m-ZrO2, point defect Cl(O), charge 0, spin 1/2, on the O site with 3 Zr at a mean 2.09 Å, about C1 symmetry, nucleus: Zr with 7 O at 2.06 to 2.28 Å, 3.12 Å from the atom with the most spin by HSE (remark: not checked against measurements) → quadrupole coupling eQVzz/h of ⁹¹Zr -8.43 MHz, field-gradient asymmetry η 0.63
HfZrO4 [Pc, #7], v(O)–H(i) center, polar orthorhombic phase, Hf and Zr in alternate (001) planes, charge -2, spin 1/2, on the O site with 1 Hf and 2 Zr at a mean 2.11 Å, about C1 symmetry, nucleus: Zr with 1 H at 1.99 Å and 6 O at 2.12 to 2.48 Å, with the most spin by PBEsol on HSE06 geometries (remark: not checked against measurements) → quadrupole coupling eQVzz/h of ⁹¹Zr 20.1 MHz